{"compound": "MnGa3Nb12O35F", "space_group": "P1", "method": "HSE06", "theoretical VBM–CBM gap [eV]": 3.23}
{"compound": "NiZn2", "space_group": "Cmm2", "method": "r²SCAN", "modulus of rigidity (G) [GPa]": 46, "E [GPa]": 125}